Simulation summary

TaNbGe (I4mm, tetragonal)
functional: DFT (PBEsol)
calculated E_g: 0.00 eV

InGe2SbSe5 (P3m1, trigonal)
functional: HSE03
calculated E_g: 0.00 eV

SrO4Br2 (Ccce, orthorhombic)
functional: r2SCAN+D3(BJ)
calculated E_g: 2.02 eV

Ta2Ru3Al (P4/mmm, tetragonal)
functional: optB88-vdW
calculated E_g: 0.00 eV

MgCd3SeTe3 (Amm2, orthorhombic)
functional: optPBE-vdW
calculated E_g: 0.60 eV

In2BiSb (P-4m2, tetragonal)
functional: HISS
calculated E_g: 0.00 eV

wurtzite BeSe (P63mc), +3% shear strain between [1-100] and [11-20]
functional: HSE06 hybrid DFT
calculated E_g: 3.99 eV
observed: unstrained BeSe (F-43m): band gap = 4.2 eV

Sc2O3 (P6_3/mmc, hexagonal), keeping the In2O3 lattice
functional: DFT-LDA
calculated E_g: 2.86 eV
observed: unstrained Sc2O3 (cubic, Ia-3): band gap = 6.0 eV

MgZr2Zn (P4mm, tetragonal)
functional: HSE06 hybrid DFT
calculated E_g: 0.00 eV

PbBiF5 (C2/c, monoclinic)
functional: HSE06 hybrid DFT
calculated E_g: 4.70 eV

MgZnS2 (R3m, rhombohedral), keeping the MgZnSe2 lattice
functional: r2SCAN+rVV10
calculated E_g: 2.36 eV

PoSe2 (C2/m)
functional: r2SCAN+rVV10
calculated E_g: 0.67 eV